| crystal | case | functional | remark | result |
|---|---|---|---|---|
| Ru(0001) (clean surface) | reaction Ru(cymene)(chd) → C16H21Ru* + H* (by C-H scission; Ru(cymene)(chd) = (1,3-cyclohexadiene)(p-cymene)ruthenium) at a full inhibitor layer of acetylacetone (enol) (bound by Hacac → C5H7O2* + ½ H2; 2.5 per nm²), supercell area of 1.57 nm² | r2SCAN+rVV10 | the inhibitors move aside, over an unknown barrier | QTAIM charge of the reacting Ru atom at the transition state 0.10 e; QTAIM charge of the reacting C atom at the transition state -0.24 e; QTAIM charge of the reacting H atom at the transition state -0.03 e |
| amorphous RuO₂ film on Ru(0001) bearing 3.8 OH/nm² (model of the native oxide on Ru) | reaction MoOCl4 → MoOCl3* + Cl*, supercell area of 1.57 nm² | r2SCAN+rVV10 | a structure isn't fully relaxed; one patch of a glass that a learned potential made | QTAIM charge of the reacting Ru atom at the transition state 1.28 e; QTAIM charge of the reacting O atom at the transition state -1.17 e; QTAIM charge of the reacting Mo atom at the transition state 2.30 e; QTAIM charge of the reacting Cl atom at the transition state -0.52 e |
| W(110) (clean surface) | reaction Ru(tmm)(CO)3 → Ru(tmm)(CO)2* + CO* (Ru(tmm)(CO)3 = tricarbonyl(trimethylenemethane)ruthenium) at a full inhibitor layer of (dimethylamino)trimethylsilane (bound by SiMe3(NMe2) → SiC5H14N* + ½ H2; 2.0 per nm²), supercell area of 1.48 nm² | r2SCAN+rVV10 | the inhibitors move aside, over an unknown barrier | QTAIM charge of the reacting Ru atom at the transition state 0.72 e; QTAIM charge of the reacting C atom at the transition state -0.14 e |